Computed values

Compound, Space group, System, Functional, Remark, Result
Pd2Ti, I4/mmm, at p = 15 GPa, OFR2, -, density of states within about 0.2 eV of the Fermi energy 0.623 states/eV per atom; mean carrier speed at the Fermi energy 3.541 10⁵ m/s
Y4PSb3, Cmmm, -, DFT-PBEsol, -, density of states within about 0.2 eV of the Fermi energy 0.157 states/eV per atom
PdCoGeSi3, R3m, lattice parameters set to CoNiGeSi3 values, DFT-PBEsol, -, density of states within about 0.2 eV of the Fermi energy 0.156 states/eV per atom; arithmetic mean of the Voigt and Reuss shear moduli 47.97 GPa; polycrystalline Young's modulus (Hill) 134.8 GPa; stiffness matrix element C11 310.5 GPa; stiffness matrix element C12 186.1 GPa; stiffness matrix element C13 207.0 GPa
Al3Au2IrHf3, P-62m, -, MS0, -, density of states within about 0.2 eV of the Fermi energy 0.460 states/eV per atom
Pt2TeSe, P4/mmm, -, DFT-r2SCAN, -, density of states within about 0.2 eV of the Fermi energy 0.496 states/eV per atom; mean carrier speed at the Fermi energy 11.20 10⁵ m/s
Ni2Pt2Co3Fe3, Pm, -, optB88-vdW, -, density of states within about 0.2 eV of the Fermi energy 0.901 states/eV per atom; spin polarization around the Fermi energy -54.68 %; largest local spin magnetic moment μ_spin 2.749 Bohr magnetons
Mg2NiCu, Fm-3m, -, DFT-HSE06, -, density of states within about 0.2 eV of the Fermi energy 0.332 states/eV per atom; mean carrier speed at the Fermi energy 10.17 10⁵ m/s; arithmetic mean of the Voigt and Reuss shear moduli 36.09 GPa; polycrystalline Young's modulus (Hill) 94.03 GPa; stiffness matrix element C11 100.8 GPa; stiffness matrix element C12 68.85 GPa
CrHfZrC, P-6m2, -, MS0, -, density of states within about 0.2 eV of the Fermi energy 0.719 states/eV per atom; spin polarization around the Fermi energy -16.53 %; largest local spin magnetic moment μ_spin 1.782 Bohr magnetons
PtLa4Se3, Cmmm, "uniaxial ε_[010] = +1%, ε_⊥ = 0", v2-sregTM, -, density of states within about 0.2 eV of the Fermi energy 0.671 states/eV per atom
Pu4As3P, Pm-3m, -, LDA (VWN), -, density of states within about 0.2 eV of the Fermi energy 3.781 states/eV per atom; spin polarization around the Fermi energy 97.35 %; largest local spin magnetic moment μ_spin 4.703 Bohr magnetons
BiAg4, C2/m, lattice parameters set to Ag4Sn values, DFT-PBEsol, -, density of states within about 0.2 eV of the Fermi energy 0.258 states/eV per atom; arithmetic mean of the Voigt and Reuss shear moduli 28.73 GPa; polycrystalline Young's modulus (Hill) 80.45 GPa; polycrystalline Poisson's ratio ν (Hill average) 0.400; longitudinal sound velocity v_l (polycrystalline) 3.805 km s⁻¹; polycrystalline transverse sound velocity 1.551 km s⁻¹
CoNi4Cu3, Cmmm, on the lattice of CoNi4Ag3, HISS, -, density of states within about 0.2 eV of the Fermi energy 0.294 states/eV per atom; spin polarization around the Fermi energy -8.65 %; largest local spin magnetic moment μ_spin 2.045 Bohr magnetons
AlV3, Cmcm, -, r2SCAN+rVV10, "doubtful: the average over energy may be far from the value at the Fermi level itself, and can even change the other way", density of states within about 0.2 eV of the Fermi energy 0.645 states/eV per atom
Al3Mg, I4/mmm, lattice parameters set to VAl3 values, SCAN, -, density of states within about 0.2 eV of the Fermi energy 0.326 states/eV per atom; mean carrier speed at the Fermi energy 13.18 10⁵ m/s
Ti2TaSiC4, P3m1, -, DFT-PBEsol, -, density of states within about 0.2 eV of the Fermi energy 0.290 states/eV per atom
NaAu3MnTe4, P-43m, on the lattice of NaAu3TiTe4, r2SCAN+SOC, doubtful, density of states within about 0.2 eV of the Fermi energy 0.470 states/eV per atom